Calculated properties

Task: estimate the DFT-r2SCAN result for V2WPt8 (C2/m).
Answer: ⟨V_Bader⟩(V) 9.3 Å3, ⟨V_Bader⟩(W) 12.5 Å3 and ⟨V_Bader⟩(Pt) 16.7 Å3

Q: What does DFT-r2SCAN give for BiGa₂In₉ (P4/mmm)?
A: The ⟨V_Bader⟩(In) is 25.5 Å3, the ⟨V_Bader⟩(Ga) is 22.9 Å3 and the ⟨V_Bader⟩(Bi) is 32.0 Å3.

Q: What does DFT-r2SCAN give for Pd₆BP (P3̄1c)?
A: The ⟨V_Bader⟩(Pd) is 16.2 Å3, the ⟨V_Bader⟩(B) is 6.1 Å3 and the ⟨V_Bader⟩(P) is 11.8 Å3.

Task: estimate the DFT-r2SCAN result for Sn₃Ti₅Si (P6₃/mcm).
Answer: ⟨V_Bader⟩(Ti) 12.0 Å3, ⟨V_Bader⟩(Sn) 27.0 Å3 and ⟨V_Bader⟩(Si) 19.7 Å3